Calculations on the Ge-vacancy pair (Ge_Si–V_Si) in c-Si (lowest formation energy configuration for each q) with hybrid DFT (HSE06) (remark: the spin is unsure; it may have changed its form) yield a transition level above the valence band top at +1% strain under uniaxial stress along [110] in the most favourable orientation (+1/0) of 0.151 eV. With hybrid DFT (HSE06), we obtain for In on C's site in C (space group Fd-3m) (in its lowest form at each charge) (remark: it may have changed its form) a transition level above the valence band top at +1% strain under uniaxial stress along [110] in the most favourable orientation (+1/0) of 0.679 eV.